DFT results

Crystal; Space group; Case; Functional; Remark; Largest atomic spin magnetic moment [μB]
Cs2LiCrBr6; P-3m1; (11-20) surface, 11.2 Å film; BLYP; -; 2.867
CaMnF6 (calcium manganese fluoride); Fm-3m, no. 225; -; HLE17; -; 2.896
Sr3CuPtO6 (strontium copper platinum oxide); C2/c, no. 15; -; r²SCAN+rVV10; not the ground state; 0.634
NiF3 (nickel fluoride); -; (11-20) surface slab, thickness ≈ 10 Å, Cl substituted for the outermost F; HSE03; -; 1.723
CsMnInCl6; P312; (11-20) surface, 6.5 Å film; r²SCAN+rVV10; -; 4.415
ilmenite NiTiO3; R-3; (11-20) surface, 10.0 Å film; HISS; not the ground state; 1.773
Ba2AuSb (barium gold antimonide); Fm-3m, no. 225; point defect Au_{Sb}^0, calculated in a cell of 32 atoms; r²SCAN+rVV10; -; 0.236
V2CdCl6 (vanadium cadmium chloride); C2/m, no. 12; point defect Nb_{V}, 1 of 6 replaced; DD-r²SCANH; not the ground state; 2.693